First-principles data

Mg8Ni2In (space group No. 12) by DFT (r2SCAN) => absorption cross section per unit volume of a small sphere in water from 400 to 700 nm 12 μm²/μm³, absorption cross section per unit volume of a small sphere in water from 700 to 1350 nm 2.8 μm²/μm³
Y4CoTe (space group No. 62) by DFT (r2SCAN) (remark: metallic, and in good metals electrons carry most of the heat) => Pugh's ductility index (B/G) 1.85, longitudinal speed of sound 4.06 km/s, v_t 2.27 km/s, mean sound speed 2.53 km/s, θ_D 253 K, κ_min 0.54 W m-1 K-1
Sc11Pt4Ga9 (space group Cmmm) by DFT (r2SCAN) => V/N 19 Å³ per atom
MnGe2Br6 (space group No. 12) by r2SCAN+U+rVV10 => electron effective mass 0.50 mₑ
ZnScInSe3 (space group No. 11) by r2SCAN+rVV10 => formation energy from the elements -1.1 eV/atom
CeUO4 (space group R-3m) by r2SCAN+U shifted to the HSE06 gap => n_∞ 2.50, high-frequency dielectric constant 6.25, double refraction at long wavelengths 0.724, refractive-index anisotropy at 589 nm 1.758, energy at which direct absorption first reaches 1 per micrometre 1.66 eV, calculated onset–gap separation (E_onset − E_gap) 0.08 eV
Ca8Y (space group I4/mmm) by DFT (r2SCAN) => magnetic moment 0.0 Bohr magnetons per atom
RbNaNp2Br8 (space group P-1) by r2SCAN+rVV10 => N_V (300 K) 1.7e+20 cm⁻³, VB1–VB2 splitting in the spin channel of the VBM 0.03 eV, energy distance to the opposite-spin VBM 1.85 eV